ScGaSeS2 [P-3m1] | r2SCAN+rVV10 | crystallographic density Dx: 3.73 g/cm3 | E_hull (compound itself excluded from the hull): 30 meV/atom | cohesive energy (E_coh): 4.65 eV/atom
Gd3O4I [I-4m2] | r2SCAN | crystallographic density Dx: 6.84 g/cm3 | E_hull (compound itself excluded from the hull): 92 meV/atom | cohesive energy (E_coh): 6.43 eV/atom
LaRhIn intermetallic [P-62m] | r2SCAN | crystallographic density Dx: 8.49 g/cm3 | E_hull (compound itself excluded from the hull): 14 meV/atom | cohesive energy (E_coh): 4.73 eV/atom | total density of states (TDOS) at EF: 0.79 per eV per atom
antifluorite K2Se | r2SCAN+rVV10 | crystallographic density Dx: 2.35 g/cm3 | E_hull (compound itself excluded from the hull): -174 meV/atom | cohesive energy (E_coh): 2.81 eV/atom [observed: density 2.29 g/cm³, cohesive energy 2.7 eV per atom (heats of formation)]
LaNiGaGe2 (lanthanum nickel gallium germanide) [I4mm] | r2SCAN | crystallographic density Dx: 7.33 g/cm3 | E_hull (compound itself excluded from the hull): 9 meV/atom | cohesive energy (E_coh): 4.51 eV/atom | total density of states (TDOS) at EF: 0.37 per eV per atom
LaNiSi (lanthanum nickel silicide) [I4_1md] | r2SCAN | crystallographic density Dx: 6.11 g/cm3 | cohesive energy (E_coh): 5.15 eV/atom | total density of states (TDOS) at EF: 0.81 per eV per atom
ScRhSi (scandium rhodium silicide) [Pnma] | r2SCAN | crystallographic density Dx: 6.12 g/cm3 | E_hull (compound itself excluded from the hull): -78 meV/atom | cohesive energy (E_coh): 5.89 eV/atom | total density of states (TDOS) at EF: 0.35 per eV per atom
c-Zr3N4 | r2SCAN+rVV10 | crystallographic density Dx: 7.10 g/cm3 | E_hull (compound itself excluded from the hull): 41 meV/atom | cohesive energy (E_coh): 7.14 eV/atom [observed: density 7.15 g/cm³ (cubic (c-Zr3N4))]
BaAg2Sn2 [I4/mmm] | PBE | crystallographic density Dx: 7.09 g/cm3 | E_hull (compound itself excluded from the hull): -22 meV/atom | cohesive energy (E_coh): 3.06 eV/atom | total density of states (TDOS) at EF: 0.37 per eV per atom [observed: density 7.47 g/cm³ (ThCr2Si2 type, X-ray density, X-ray diffraction)]
BaPtSn3 intermetallic [I4mm] | r2SCAN | crystallographic density Dx: 8.42 g/cm3 | E_hull (compound itself excluded from the hull): -64 meV/atom | cohesive energy (E_coh): 4.23 eV/atom | total density of states (TDOS) at EF: 0.34 per eV per atom
BaScSnSe (barium scandium tin selenide) [Cmcm] | r2SCAN | crystallographic density Dx: 5.33 g/cm3 | cohesive energy (E_coh): 4.36 eV/atom | total density of states (TDOS) at EF: 0.401 per eV per atom
TlBiCl6 (thallium bismuth chloride) [C2/m] | optB86b-vdW | crystallographic density Dx: 4.46 g/cm3